Calculated properties

Calculations on a 2D sheet of WSSe [Pnma] (1 layer) with LDA yield an electron affinity χ of 3.93 eV.
With rev-vdW-DF2, we obtain for ordered Hf0.25Zr0.25Ti0.5Te2 [C2/m] a formation enthalpy of -0.78 eV/atom.
With HSE06, we obtain for the (001) surface plane of Sr2CrN3 [P-1] (12.1 Å film) an ionization potential of 3.91 eV.
With r²SCAN, we obtain for the (11-20) surface of Li4CaSb2 [R-3m] (9.3 Å film) a surface formation energy of 0.60 J m⁻².
With r2SCAN+SOC, we obtain for the I(Se) defect (next to 4 Ca) in BaCa2MgSe4 [Cmcm] (1 in 16) (remark: doubtful: it includes the strain energy of another functional's geometry) a substitutional energy of 1.40 eV.
With rev-vdW-DF2, we obtain for Ti2WAl [Fm-3m] (remark: doubtful: the average over energy may be far from the value at the Fermi level itself, and can even change the other way) an average DOS within approximately ±0.4 eV of the Fermi level of 0.686 states/eV per atom.
With EAM (force field), we obtain for Fe2CoPt3 [P2/m] (remark: without LO-TO splitting) a maximum zone-center phonon frequency (no LO-TO splitting) of 239 cm⁻¹.
With SCAN+rVV10, we obtain for a neutral Fe vacancy (next to 4 Co and 10 Fe) in Fe9Co2Pt [P4/mmm] (24-atom cell) an average DOS within approximately ±0.4 eV of the Fermi level of 0.559 states/eV per atom, a spin polarisation in the vicinity of the Fermi level of -51.77 %, a net spin magnetisation per cell of 56.04 μB and a maximum atom-resolved spin moment of 2.958 μB.
With vdW-DF-cx, we obtain for the (110) surface plane of Pd8Zn2Sb [C2/m] (11.6 Å film) an average DOS within approximately ±0.2 eV of the Fermi level of 0.478 states/eV per atom.
With SevenNet-l3i5 (machine-learned potential), we obtain for LaPTe [Pnma] a frequency of the lowest Γ-point optical mode (negative values denote imaginary frequencies) of 36.22 cm⁻¹.
Calculations on the (110) surface plane of Heusler ThAu2In (10.0 Å film) with r2SCAN+SOC (remark: doubtful) yield an average DOS within approximately ±0.2 eV of the Fermi level of 0.549 states/eV per atom.
With LDA, we obtain for IrNiRhAl4 [Amm2] an average DOS within approximately ±0.4 eV of the Fermi level of 0.396 states/eV per atom.
With MS-PBEl, we obtain for Hf3TaAl2C2 [P3m1] an average DOS within approximately ±0.4 eV of the Fermi level of 0.316 states/eV per atom.
Calculations on KAuSe [Cmcm] with HSE06 yield a formation enthalpy of -0.82 eV/atom.
Calculations on the Ni(Co) defect in CoSi4 [P3121] (1 in 6) with N12 yield an average DOS within approximately ±0.4 eV of the Fermi level of 0.271 states/eV per atom.
Calculations on the (11-20) surface plane of HfZr2NbN4 [R-3m] (6.4 Å film) with r2SCAN+SOC (remark: doubtful: it includes the strain energy of another functional's geometry) yield a surface formation energy of 2.70 J m⁻².
Calculations on the Re(W)^{0} defect in W2MoReS8 [Imm2] (24-atom cell) with r2SCAN+rVV10 (remark: doubtful: the cells may differ in a second way, such as a distortion that only some of them made, so their differences needn't come from the stated change) yield a max. displacement of host atoms of 0.117 Å.
With r²SCAN, we obtain for the (001) surface plane of Ca2SiO4 (calcium orthosilicate) [C2/c] (8.9 Å film) a theoretical energy band gap of 4.58 eV.
With LDA, we obtain for Cr2Pd3Pt3 [Fmmm] (remark: doubtful: a label or description may not fit the structure that was computed) an E_MCA (positive: easy axis, negative: easy plane) of 0.512 meV/atom, a MCA energy density (+ easy axis, − easy plane) of 5.923 MJ/m³ and an orbital part of the moment on the most strongly magnetic element of 0.069 μB.
Calculations on the (100) surface plane of Nb3Si2 [P4/mbm] (10.1 Å film) with r²SCAN yield an electron work function of 4.28 eV.
With GGA-PBEsol, we obtain for the Ag(Bi) defect in Au4InBiSb2 [I4/mmm] (1 in 4) (remark: doubtful) a substitutional energy of 0.66 eV.
Calculations on Ca2MnBiO6 [C2/m] with GGA-PBEsol yield an average DOS within approximately ±0.4 eV of the Fermi level of 0.219 states/eV per atom, a spin polarisation in the vicinity of the Fermi level of 18.48 % and a maximum atom-resolved spin moment of 2.618 μB.
Calculations on Hf2NbMoC4 [R3m] with MACE-MPA-0 (machine-learned potential) yield an average volume per atom of 11.7 Å^3/atom.
With HISS, we obtain for the (10-10) surface of Ca2Au6Sb [P-3m1] (5.5 Å film) a theoretical energy band gap of 0.00 eV.
Calculations on Li3Ag4Au4 [Cm] with OFR2 yield a theoretical energy band gap of 0.00 eV.
With AM05, we obtain for Na3AsS4 (sodium tetrathioarsenate) [Pmn21] a formation enthalpy of -0.70 eV/atom.
With r2SCAN+SOC, we obtain for the Ge(Pt)^{0} defect (site 3 of 3) in Pt5NiGe3 [Cm] (27-atom cell) an average DOS within approximately ±0.4 eV of the Fermi level of 0.280 states/eV per atom.
With r²SCAN, we obtain for SrPtTe [Cmcm] an average volume per atom of 26.6 Å^3/atom.
Calculations on the As(Si) defect (site 3 of 4) in ordered Sn0.125Ge0.625Si0.25 [P3m1] (25% As) with GGA-PBEsol yield an average DOS within approximately ±0.4 eV of the Fermi level of 0.195 states/eV per atom.
Calculations on the (100) surface plane of Zr2Pt2Ga [C2/c] (8.8 Å film) with HSEsol (remark: doubtful: it includes the strain energy of another functional's geometry) yield a surface formation energy of 2.15 J m⁻².
With HSE06, we obtain for a neutral O interstitial in LiNiSO4F [P-1] (32-atom cell) a max. displacement of host atoms of 0.751 Å.
With SCAN, we obtain for ordered Bi2Sn0.5Si0.5O5 [Cm] (remark: doubtful: it includes the strain energy of another functional's geometry) a formation enthalpy of -1.64 eV/atom.